Computed values

Compound	Symmetry	System	Functional	Remark	Result
SrAu2SiSe4	I222	(100) surface, 13.1 Å film	DFT (PBEsol)	-	conduction band minimum below the vacuum level 3.74 eV
Rh3Al4	R-3m	(0001) slab, 13.4 Å thick	HISS	-	work function 4.44 eV
Cu6GaGe	Pmm2	-	optB88-vdW	-	theoretical bandgap 0.00 eV
SnSiGe2	Pmc21	substitutional In impurity at the Sn site (In_Sn) (site 2 of 2), 1 out of 8	DFT (r2SCAN)	doubtful	substitutional energy 0.22 eV